According to ωB97M-V/C-PCM//B3LYP-D4 with no outer waters and a literature proton hydration energy, the solution-phase equilibrium [Co(C$_{2}$O$_{4}$)(H$_{2}$O)$_{4}$]⁺ ⇄ [Co(C$_{2}$O$_{4}$)(OH)(H$_{2}$O)$_{3}$] + H⁺ (solvent: water) (ligand, in any protonation state: oxalate) (remark: the same calculation in ωB97M-V/SMD missed its lab check) has a pKa at 25 °C of -5.1.
At the r²SCAN ΔSCF on r²SCAN+rVV10 geometries level, a Cl atom (in Cl2Zr; bonded to Zr) of reacted ZrCl4 (split into Cl2Zr (on N and Si) and 2 × Cl (on Si)) on clean (10$\bar{1}$0) surface of β-Si$_{3}$N$_{4}$ (0.76 nm⁻² coverage) (remark: its lab check passed, but had no case like this; other products may be lower) shows a core-level Cl 2p3/2 binding energy (from the vacuum level of the adsorbate-free surface, calibrated to one measured line) of 205.01 eV.